Q: What does r2SCAN+rVV10 shifted to the HSE06 gap give for AcAgCl₆Fr₂ (Fm-3m, cubic)?
A: The direct absorption edge (α = 10 μm⁻¹) is 6.09 eV, the α at 589 nm (direct transitions only) is 0.00 per μm and the photovoltaic efficiency limit of a 0.5 μm film from direct optical transitions is 0.0 %.

Task: estimate the r2SCAN shifted to the HSE06 gap result for K2CdPdF6 (Fm-3m).
Answer: direct absorption edge (α = 10 μm⁻¹) 4.05 eV, α at 589 nm (direct transitions only) 0.00 per μm and photovoltaic efficiency limit of a 0.5 μm film from direct optical transitions 0.6 %

Task: estimate the r2SCAN+rVV10 shifted to the HSE06 gap result for CaCs₂I₆Sr (Fm-3m, cubic).
Answer: direct absorption edge (α = 10 μm⁻¹) 5.22 eV, α at 589 nm (direct transitions only) 0.00 per μm and photovoltaic efficiency limit of a 0.5 μm film from direct optical transitions 0.0 %

Q: What does r2SCAN shifted to the HSE06 gap give for Ba₂GaO₆Ta (Fm-3m, cubic)?
A: The direct absorption edge (α = 10 μm⁻¹) is 5.95 eV, the α at 589 nm (direct transitions only) is 0.00 per μm and the photovoltaic efficiency limit of a 0.5 μm film from direct optical transitions is 0.0 %.

Task: estimate the r2SCAN shifted to the HSE06 gap result for F₆Rb₂SnZn (Fm-3m, cubic).
Answer: direct absorption edge (α = 10 μm⁻¹) 5.11 eV, α at 589 nm (direct transitions only) 0.00 per μm and photovoltaic efficiency limit of a 0.5 μm film from direct optical transitions 0.0 %

Task: estimate the r2SCAN+rVV10 shifted to the HSE06 gap result for Cl₄Cs₂I₂Pt (I4/mmm, tetragonal).
Answer: direct absorption edge (α = 10 μm⁻¹) 0.82 eV and photovoltaic efficiency limit of a 0.5 μm film from direct optical transitions 16.6 %

Task: estimate the r2SCAN+rVV10 shifted to the HSE06 gap result for C₂₆H₁₀F₂N₄Se₂ (P-1, triclinic).
Answer: direct absorption edge (α = 10 μm⁻¹) 1.44 eV and photovoltaic efficiency limit of a 0.5 μm film from direct optical transitions 21.3 %

Q: What does r2SCAN shifted to the HSE06 gap give for Pu2F5 (C2/c)?
A: The direct absorption edge (α = 10 μm⁻¹) is 1.53 eV, the α at 589 nm (direct transitions only) is 31 per μm and the photovoltaic efficiency limit of a 0.5 μm film from direct optical transitions is 26.7 %.